First-principles data

Within PBEsol, TiIrCo2 (P4/mmm) (-0.5% biaxial strain in the (110) plane) is found to have a volume of 12.0 A^3/atom.
Within LDA, anti-Ruddlesden-Popper Ca4P2O ((110) in-plane biaxial strain of +2.25%) is found to have a volume of 21.1 A^3/atom.